Computed values

Formula & Case & Method & Remark & Binding energy E$_{b}$ of the carbon 1s level with respect to the vacuum level of the surface without adsorbates (calibrated to one measured line) [eV] \\
\hline
amorphous SiO2 with 4.1 OH per nm² & C atom (bonded to 3 H and Al; one of 2 alike) of intact adsorbed AlHMe2, coverage 0.69 per nm² & r²SCAN ΔSCF on r²SCAN+rVV10 geometries & its lab check passed, but had no case like this; one small patch, and a learned potential made the glass; the surface is metastable, as it has a lower form; at best metastable, as a reacted form is lower & 288.35 \\